Calculated properties

* the aqueous cleavage of the Si-F bond of Si(OH)3-F by acid hydrolysis with H3O⁺, 3 further explicit waters, etchant at 1 mol/L, associative path: r²SCAN-D4/SMD//B3LYP-D4 (remark: this method missed its lab check; probably too high, as the hydronium must stay beside the bond) ΔGRC relative to isolated reactants (T = 25 °C) 23.1 kJ/mol, ΔG‡(TS1) vs. separated reactants (Si–O formation, 25 °C) 58.5 kJ/mol, ΔG(INT) vs. separated reactants (adduct, 25 °C) 56.1 kJ/mol, ΔG(separated reactants → TS2) for Si–F bond cleavage with 2 transfers of H at 25 °C 90.5 kJ/mol, relative free energy of the product complex (PC) at 25 °C, with the sum of the isolated reactants set to zero 54.1 kJ/mol